Formula, Case, Functional, Remark, ⁶⁷Zn Fermi contact coupling constant [MHz], ⁶⁷Zn hyperfine coupling Axx (smallest-magnitude principal value) [MHz], Intermediate-magnitude principal component of the zinc-67 hyperfine interaction [MHz], ⁶⁷Zn hyperfine coupling Azz (largest-magnitude principal value) [MHz]
amorphous oxide with a metal composition of In:Ga:Zn = 3:2:1, "Zn atom (neighbours O at 1.92, 2.00, 2.01 and 2.05 Å; nearest metal Ga at 2.99 Å; 2.05 Å from the defect) at an O vacancy with one H 3.4 Å away (charge 0; as H on metal; the missing O was bonded to 1 Ga and 3 Zn; the metals nearest to the vacant site are Zn at 1.7 Å, Ga at 1.8 Å, Zn at 2.0 Å, In at 3.2 Å and Ga at 3.5 Å)", LAK on r2SCAN geometries, not checked against measurements; a learned potential made the glass; the isotropic part lacks core polarization; this form is never the stable one in HSE06, -10.4, -9.5, -9.8, -11.8